Simulation summary

- otherwise H-covered Si(110), reaction GeH4(g) → GeH3* + H* (dissociative adsorption) at two bonded surface atoms (bare Si and bare Si), 1.25 nm² cell: HSE06-D3(BJ)//r2SCAN+rVV10 with a CCSD(T) cluster correction (remark: r2SCAN+rVV10 missed its lab check on barriers) activation barrier (from the adsorbed state) 0.55 eV, transition-state energy (relative to the separated reactants) 0.21 eV, reverse barrier 2.74 eV, overall barrier (largest rise from any state to a later one) 0.55 eV
- Si–O bond cleavage in Si(OH)₂F-OSi(OH)₃ (a cluster model of SiO₂) by OH⁻ in aqueous solution, plus 6 explicit H2O, etchant conc. 1 M, proceeding associatively: r2SCAN-D4/SMD//B3LYP-D4 (remark: this method missed its lab check) Gibbs energy barrier at 25 °C (largest rise from the reactants or any minimum reached first) 44.8 kJ/mol, log10 of the Eyring rate per bond in s⁻¹ (25 °C, 1 mol/L of etchant) 4.9
- clean (110) surface of tungsten, Si atom (bonded to 3 H and N, and to 2 W of the surface) of intact adsorbed trisilylamine, surface coverage 0.88 nm⁻²: RPBE ΔSCF on r2SCAN+rVV10 geometries (remark: its lab check passed, but had no case like this; partly dissociated, with a bond stretched by over 18%; at best metastable, as a reacted form is lower) core-level Si 2p3/2 binding energy (from the Fermi level, calibrated to one measured line) 100.51 eV
- diamond-cubic germanium, W on a lattice site (W_{Ge}), charge state 0, 2 unpaired spins: r2SCAN + T-matrix and Boltzmann transport (remark: this method missed its lab check; leaves out scattering by the defect's spin or reorientation) lattice thermal conductivity at 300 K (1e17 defects/cm³) 60.3 W/(m K), lattice thermal conductivity at 300 K (1e18 defects/cm³) 59.5 W/(m K), lattice thermal conductivity at 300 K (1e19 defects/cm³) 54.1 W/(m K), lattice thermal conductivity at 300 K (1e20 defects/cm³) 36.4 W/(m K), lattice thermal conductivity at 300 K (1e21 defects/cm³) 14.9 W/(m K)
- nickel germanide (NiGe) (space group Pnma), glide by [100] on the (010) slip plane, spacing of the two atomic layers either side of the cut: 1.72 Å, lattice constants in the order b < a < c: DFT (r2SCAN) (remark: not checked against measurements) unstable stacking fault energy (relaxed only along the normal) 1730 mJ/m², fraction of the slip at the energy's maximum (relaxed only along the normal) 0.31, greatest restoring stress (relaxed only along the normal) 16.37 GPa
- Al at the Σ7(321)[-111] symmetric tilt GB in fcc Rh, substitutional (Rh replaced), solute loading 1.23 atoms per nm²: PBEsol + Landauer transport (remark: the same calculation in r2SCAN missed its lab check on pure metals' clean boundaries; may not be converged) specific resistance added to the clean boundary's -0.007 fΩ m², specific resistance 0.500 fΩ m², mean electron reflection probability 53.4 %, Landauer conductance per area 1.069 ×10¹⁵ S/m²
- reaction Al(N(CH3)2)(CH3)2* → Al(N(CH3)2)(CH3)* + CH3* on Mo(111): optB88-vdW//rev-vdW-DF2 (remark: the same calculation in rev-vdW-DF2 missed its lab check; the saddle has no imaginary mode on a rigid slab) activation barrier from the adsorbed reactant 0.50 eV, energy of the transition state relative to the gas-phase reactant -2.94 eV
- C (space group Fd-3m), Er on C's site: G0W0@r2SCAN + r2SCAN relaxation energies (remark: not converged with the cell's size; an unsure finite-size correction; the host's gap may be too narrow; a doubtful quasiparticle; not checked against measurements; 4f levels left out) transition level above valence band (+2/+1) 0.49 eV